Compound  Case  Functional  Remark  Binding energy (positive if bound) relative to interstitial H 7.0 Å into the 4H-SiC (Fermi level at the CBM of 4H-SiC) [eV]
carbon substituting for silicon with added hydrogen close to the interface of SiO₂ with the (0001) and (000-1) faces of 4H-SiC  depth 6.4 Å in the 4H-SiC, SiO₂ on C-face (000-1), interface 2  r2SCAN meta-GGA  one site in one model; not checked against measurements  0.90